First-principles data

Crystal & Space group & Case & Theory & Remark & E_vac − E_VBM [eV] & expt. \\
\hline
InAlN2 & I-42d & (110) surface, 6.6 Å film & LDA & - & 5.6 & - \\
GeSi2N4 & P21/m & (010) surface, 7.4 Å film & PBE & - & 5.8 & - \\
NaCl-type CaTe (110) & - & 6.7 Å film & LDA & - & 4.1 & - \\
gallium sulfide GaS & - & Pb_Ga in a sheet, 1 in 18 & HSE06 & doubtful & 4.9 & - \\
tungsten sulfide WS₂ & - & neutral S_W in a sheet, 36-atom cell & PBE & - & 5.3 & - \\
zinc-blende InSb & F-43m & (110) surface, 9.2 Å film & HSE06 & - & 4.9 & ionisation energy = 4.77 eV (single crystal, (110) face, photoelectric threshold) \\
ordered Sn₀.₅Ge₀.₅N (010) & Ima2, #46 & 11.5 Å film & r2SCAN+rVV10 & - & 4.5 & - \\
CGa₂O (112̄0) & P3m1, #156 & 6.6 Å film & WC & - & 5.2 & - \\
WMoS2Se2 & Pm & sheet, 2 layers & r2SCAN+D3(BJ) & doubtful & 5.9 & - \\
rhombohedral Bi₂Se₃ & - & isolated sheet, 1 layer & LDA & - & 5.9 & - \\
zinc-blende NSc (110) & - & 8.6 Å film & HSE06 & - & 4.1 & - \\
Cd5S4Se & R3m & (11-20) surface, 6.3 Å film & HSE06@PBE & - & 6.5 & - \\
rock-salt HLi (110) & - & 9.8 Å film & HSE03 & - & 4.8 & - \\
ClFNa₂ (110) & P4/mmm, #123 & 8.0 Å film & PBE & - & 6.7 & - \\
Cl₂F₄Zr₃ & - & isolated sheet & PBEsol+SOC & - & 4.1 & - \\
Sb₂SeTe₂ & - & isolated sheet & HSE06 & doubtful & 5.7 & - \\
bismuth antimonide BiSb & R3m, #160 & (112̄0) facet, 8.9 Å film & PBEsol & - & 4.4 & - \\
GeS₂-II (110) & - & 9.8 Å film & MS2 & - & 6.9 & - \\
Mg3Zn2O5 & I4/mmm & (110) surface, 6.4 Å film & PBEsol & - & 5.0 & - \\
zinc-blende ClCu (110) & F4̄3m, #216 & 7.5 Å film & r2SCAN & - & 5.4 & - \\
ε-MoO₃ & - & isolated sheet, 1 layer & LDA & - & 8.6 & MoO3 (Pnma): ionisation energy = 9.5 eV \\
ordered InP₀.₆Sb₀.₄ (100) & Imm2, #44 & 4.3 Å film & PBEsol+D3(BJ) & - & 5.1 & - \\
WSSe & R3m & sheet, 1 layer & optB86b-vdW & doubtful & 5.2 & - \\
lutetium tantalum oxide LuTaO₄ & Pc, #7 & (010) facet, 5.0 Å film & r2SCAN & - & 7.8 & - \\
HfZrO4 & P21/m & (010) surface, 7.1 Å film & LDA & - & 6.3 & - \\
brucite MgH2O2 & P-3m1 & sheet, 2 layers & r2SCAN+D4 & - & 4.8 & - \\
BiSbSe₂Te & R3m, #160 & isolated sheet, 3 layers & optB88-vdW & doubtful & 5.7 & - \\
β-Ga2O3 & C2/m & (100) surface, 11.9 Å film & PBEsol & - & 7.1 & - \\
Hf2SSe3 & Pm & sheet, 1 layer & r2SCAN+rVV10 & - & 6.0 & - \\
SrSnSe2 & R-3m & (11-20) surface, 6.6 Å film & PBEsol & - & 3.6 & - \\
potassium lanthanum hafnium oxide KLaHf₂O₆ & Imm2, #44 & (100) facet, 5.9 Å film & PBE & - & 5.3 & - \\
lithium arsenide Li₃As & Fm3̄m, #225 & (110) facet, 10.8 Å film & HSE03 & - & 4.3 & - \\